DFT results

When YNiGe [P4/nmm] is calculated with WC, the density of states within about 0.2 eV of the Fermi level is 0.900 states/eV per atom.
When ordered Sc0.5Al0.5N [P4/mmm] (biaxially strained by +3.6% in the (001) plane) is calculated with DFT-LDA, the volume is 10.2 Å³ per atom.
When Ca2CdBi2 [Cmc21] is calculated with GGA-PBEsol, the volume is 30.0 Å³ per atom.
We ran PET-MAD-S 1.6 (machine-learned potential) on ordered W0.75Mo0.25C [Amm2] and found that its formation energy is -0.21 eV per atom.
When ordered Cd0.75Zn0.25Se0.25Te0.75 [R3m] is calculated with HSE06 hybrid DFT (remark: without LO-TO splitting), the highest zone-center phonon is 211 cm⁻¹.
We ran HSE06 hybrid DFT on ZrPtCoAl [F-43m] (remark: not the ground state) and found that its magnetic moment is 0.50 μB per atom.
We ran MACE-MPA-0+D3(BJ) (machine-learned potential) on 2-manganese tetraphosphide [P-1] (+2% biaxial (010) strain at constant perpendicular cell length) and found that its energy relative to the unstrained cell is 14.68 meV/atom and its mean in-plane stress, positive in tension is 8.029 GPa.
When AlB2N3 [P-4m2] (+0.5% biaxial strain in the (001) plane) is calculated with r2SCAN+D3(BJ), the calculated smallest direct gap is 3.882 eV.